First-principles data

Within HSE06, Al₂ZnGeN₄ (Pmn2₁, #31) is found to have a calculated least direct gap of 4.42 eV and a calculated band gap with spin-orbit coupling of 4.42 eV.